## Cd3Zn2Se2Te3 (Imm2), (100) surface, 8.7 Å film
PBEsol results
ionization potential: 5.2 eV

## Cr23C6 (Fm-3m)
HSE06 results
energy of formation: 0.8 eV per atom
observed: formation enthalpy = -364.84 kJ/mol

## tetragonal TaCo3(100) (#139), 3.6 Å film
HISS results
remark: doubtful
work function: 4.0 eV

## TiV2C (Cmcm)
SevenNet-0 (machine-learned potential) results
lowest optical phonon at the zone centre (negative if imaginary): 138.2 cm⁻¹

## rhombohedral GaAlP2(11-20) (#166), 9.6 Å film
r2SCAN results
ionization potential: 5.3 eV

## BaTeSe2 (C2/c), (001) surface, 14.4 Å film
HSE06 results
calculated band gap: 1.3 eV

## orthorhombic Co2PtNi3(010) (#38), 3.9 Å film
PBEsol+SOC results
net moment: 1.1 μB per atom

## rhombohedral KNa2YCl6 (#148)
PBEsol results
remark: doubtful
mean electron mass: 3.71 electron masses

## triclinic Ti3Al7 (#2), Ga_Al center (site 3 of 4), 1 in 21
r2SCAN+SOC results
density of states within about 0.4 eV of the Fermi level: 0.435 states/eV per atom

## Sc2ZrIn (I-4m2)
LDA results
density of states within about 0.2 eV of the Fermi level: 1.298 states/eV per atom
mean Fermi velocity: 1.820 10⁵ m/s

## rhombohedral HfTi4C2N3 (#160), neutral V_C center (next to 6 Ti), 40-atom cell
HSEsol results
density of states within about 0.4 eV of the Fermi level: 0.265 states/eV per atom

## cubic SrLaAuGe (#216)
r2SCAN results
volume: 27 Å³ per atom

## SrPdO3 (Cmcm)
MACE-MPA-0 (machine-learned potential) results
elastic Debye temperature: 420.2 K

## Pd3Cu3Ga2 (Pmmm), neutral Cu vacancy (next to 4 Cu, 4 Ga and 4 Pd), 32-atom cell
r2SCAN results
mean outward shift of the defect site's first shell of neighbours: -0.018 Å
largest shift of a host atom: 0.054 Å

## TiCo2Pt (P42/mmc), Zr substituting for Ti, 1 in 8
PBEsol results
density of states within about 0.4 eV of the Fermi level: 0.955 states/eV per atom
spin polarisation near the Fermi level: -41.99 %
net spin moment of the cell: 12.87 μB
largest spin moment on one atom: 1.030 μB

## tetragonal Sc3RhGa2 (#123), neutral V_Ga center, 24-atom cell
PBEsol results
density of states within about 0.4 eV of the Fermi level: 0.555 states/eV per atom

## Ba3MoO6 (C2/m), P substituting for O (4-fold site), 1 in 18
PBEsol results
net spin moment of the cell: 1 μB
largest spin moment on one atom: 0.459 μB

## orthorhombic AgAuCu4Ga2Te8 (#44)
MACE-MPA-0 (machine-learned potential) results
energy of formation: -0.2 eV per atom

## β-W(311), 5.9 Å film
PBEsol results
work function: 4.5 eV
observed: W (Im-3m): work function = 4.55 eV ((311) face, 300 K, thermionic electron beam method)

## rhombohedral Fe2O3(0001) (#167), 6.6 Å film
LDA results
remark: doubtful: it includes the strain energy of another functional's geometry
surface energy: 1.7 J/m²
observed: Fe2O3 (R-3c): mean surface energy = 1.35 J/m² (300 K)

## orthorhombic Ag2FeSnS4 (#42)
MS1 results
largest spin moment on one atom: 3.234 μB

## orthorhombic CaAg2TeSe4(110) (#74), 14.1 Å film
HSE06 results
remark: doubtful: it includes the strain energy of another functional's geometry
surface energy: 0.1 J/m²

## RbC3O3 (C2/m), neutral Rb vacancy, 28-atom cell
DSH results
calculated gap between filled and empty levels: 1.928 eV
net spin moment of the cell: 1 μB
largest spin moment on one atom: 0.164 μB

## tetragonal Mg2AgGaSe4(100) (#121), 8.9 Å film
HISS results
calculated smallest direct gap: 2.470 eV

## Mn3Co4Ga (I4/mmm), (100) surface, 4.0 Å film
r2SCAN results
density of states within about 0.2 eV of the Fermi level: 0.732 states/eV per atom
spin polarisation near the Fermi level: -43.81 %
largest spin moment on one atom: 4.121 μB

## L12 TaIr3, Mn_Ir center, 1 in 24
PBEsol results
remark: doubtful
net spin moment of the cell: 1.717 μB

## rhombohedral Ca2MnI6 (#148)
PBEsol+SOC results
largest spin moment on one atom: 4.361 μB
largest orbital moment on one atom, in size: 0.025 μB

## tetragonal Ga2BAs3 (#119), neutral As_B center, 54-atom cell, from the pure elements
HSE06 results
remark: doubtful: it includes the strain energy of another functional's geometry
defect formation energy: 0.4 eV

## Sn2GeSi (Cm), neutral Si vacancy (site 3 of 3), 24-atom cell, from the pure elements
r2SCAN results
defect formation energy: 1.9 eV

## LaPd6In (P4/mmm)
r2SCAN results
lattice constant a: 4.148 Å
lattice constant c: 8.040 Å

## SrScAs (I4/mmm), (100) surface, 4.4 Å film
r2SCAN+SOC results
remark: doubtful: it includes the strain energy of another functional's geometry
surface energy: 0.8 J/m²

## Cu2P (Fm-3m), (111) surface, 6.2 Å film
PBEsol results
surface energy: 0.9 J/m²